First-principles data

When Hf2Nb2CN3 (space group P2/m, no. 10) is calculated with HSE, the density of states within about 0.4 eV of the Fermi level is 0.309 states/eV per atom.
We ran r2SCAN+SOC on Cr6GaGe (space group Pm-3, no. 200) and found that its density of states within about 0.4 eV of the Fermi level is 0.693 states/eV per atom.
When Sr substituting for Ti in delta′-Ti2N (space group I41/amd) (1 in 20) is calculated with BLYP, the density of states within about 0.4 eV of the Fermi level is 0.609 states/eV per atom.
When Cu substituting for Ni in Co4NiSi5 (space group P4/m) (1 in 4) is calculated with GGA-PBEsol, the density of states within about 0.4 eV of the Fermi level is 0.548 states/eV per atom, the spin polarisation near the Fermi level is -3.19 %, the net spin moment of the cell is 2.156 μB and the largest spin moment on one atom is 0.150 μB.
We ran HSE on a B dopant on a C site (B_C) (next to 1 Cr and 5 Ti) in CrTi3C2N2 (space group P4mm, no. 99) (1 in 8) (remark: doubtful: the cell isn't fully relaxed) and found that its density of states within about 0.4 eV of the Fermi level is 0.141 states/eV per atom, its net spin moment of the cell is 0.012 μB and its largest spin moment on one atom is 2.474 μB.
When ZrNb3CN3 (space group P3m1, no. 156) is calculated with r²SCAN, the density of states within about 0.4 eV of the Fermi level is 0.370 states/eV per atom.
When L12 Pt3Sn (space group Pm-3m) is calculated with HSE, the density of states within about 0.4 eV of the Fermi level is 0.206 states/eV per atom.
When a Si dopant on a Ge site (Si_Ge) in Sc4Ge2Sb (space group I-42d, no. 122) (1 in 8) is calculated with optB88-vdW, the density of states within about 0.4 eV of the Fermi level is 0.770 states/eV per atom.
We ran HSE03 on a Rh dopant on an Ir site (Rh_Ir) in Ir2CoGa4 (space group R-3m, no. 166) (1 in 8) and found that its density of states within about 0.4 eV of the Fermi level is 0.418 states/eV per atom.
When Cd substituting for Mg (next to 3 Ir and 5 Rh) in Mg4IrRh3 (space group R-3m) (1 in 16) is calculated with DFT-LDA, the density of states within about 0.4 eV of the Fermi level is 0.837 states/eV per atom.
We ran HSE on a neutral Sc vacancy defect (Vac_Sc) (14-fold site) in Sc3PdAg2 (space group P4/mmm, no. 123) (24-atom cell) and found that its density of states within about 0.4 eV of the Fermi level is 0.616 states/eV per atom.
We ran GGA-PBEsol on Hf2Ta3Mo3C8 (space group P1) and found that its density of states within about 0.4 eV of the Fermi level is 0.326 states/eV per atom.
We ran DFT-LDA on ordered Sn0.375Ge0.625 (space group P-4m2, no. 115) and found that its density of states within about 0.4 eV of the Fermi level is 0.085 states/eV per atom.
When a neutral Co vacancy defect (Vac_Co) (next to 8 Fe) in FeCo2 (space group P4/mmm, no. 123) (24-atom cell) is calculated with SOGGA, the density of states within about 0.4 eV of the Fermi level is 1.081 states/eV per atom, the spin polarisation near the Fermi level is -71.12 %, the net spin moment of the cell is 48.08 μB and the largest spin moment on one atom is 2.762 μB.
When Rh3Ni2CuAl6 (space group C2/m) is calculated with GGA-PBEsol, the density of states within about 0.4 eV of the Fermi level is 0.448 states/eV per atom, the shear modulus (Hill average) is 64.69 GPa, the Young's modulus (Hill average) is 173.7 GPa, the Poisson's ratio (Hill average) is 0.342, the longitudinal speed of sound in a polycrystal is 6.174 km/s and the transverse speed of sound in a polycrystal is 3.022 km/s.
When MoRu6Al5 (space group Immm, no. 71) is calculated with HSE, the density of states within about 0.4 eV of the Fermi level is 0.301 states/eV per atom.
We ran r²SCAN on a W dopant on a Ta site (W_Ta) (site 3 of 3) in Ta5CN4 (space group P-6m2, no. 187) (20% W) and found that its density of states within about 0.4 eV of the Fermi level is 0.221 states/eV per atom.
When a neutral Au-on-Ta antisite in Hf2TaAu (space group P4/mmm) (32-atom cell) is calculated with vdW-DF3-opt1, the density of states within about 0.4 eV of the Fermi level is 0.926 states/eV per atom.
When a Mn dopant on a Ti site (Mn_Ti) (next to 4 Pd and 4 Ti) in Ti2PdZn (space group F-43m, no. 216) (1 in 16) is calculated with SOGGA, the density of states within about 0.4 eV of the Fermi level is 0.884 states/eV per atom, the spin polarisation near the Fermi level is 58.76 %, the net spin moment of the cell is 19.08 μB and the largest spin moment on one atom is 3.472 μB.
We ran BEEF-vdW on a neutral Nb-on-Mo antisite (Nb_Mo) in NbMoCN (space group P-6m2, no. 187) (32-atom cell) and found that its density of states within about 0.4 eV of the Fermi level is 0.397 states/eV per atom.
We ran GGA-PBEsol on ScPd7As2 (space group I4/mmm, no. 139) and found that its density of states within about 0.4 eV of the Fermi level is 0.380 states/eV per atom.
We ran rMS-RPBEl on D024 TiPd3 (space group P63/mmc) and found that its density of states within about 0.4 eV of the Fermi level is 0.384 states/eV per atom.
When Ni substituting for Pt (site 1 of 2) in Pt4Cu3 (space group I4/mmm) (1 in 20) is calculated with GGA-PBEsol, the density of states within about 0.4 eV of the Fermi level is 0.984 states/eV per atom.
When Ba3NiN2O (space group P4/mmm, no. 123) is calculated with GGA-PBEsol (remark: doubtful: the moment doesn't fit the electron count, so bands are partly filled on this k-mesh), the density of states within about 0.4 eV of the Fermi level is 0.325 states/eV per atom, the spin polarisation near the Fermi level is 1.98 % and the largest spin moment on one atom is 0.868 μB.